First-principles data

formula; system; functional; a_iso(¹⁴N) [MHz]; ¹⁴N dipolar HFCC A_dip (A∥ = A_iso + 2A_dip) [MHz]; ¹⁴N nuclear quadrupole coupling constant [MHz]; integrated spin magnetization in the atom's Voronoi volume [electrons]
wurtzite AlN; iron replacing aluminum (FeAl), charge +1, spin 2, about C3v symmetry, nucleus: N with 3 Al at 1.90 to 1.94 Å and 1 Fe at 1.91 Å, 1.91 Å from the atom with the most spin, mean of 3 alike; PBEsol on HSE06 geometries; 3.71; 1.17; 0.88; 0.198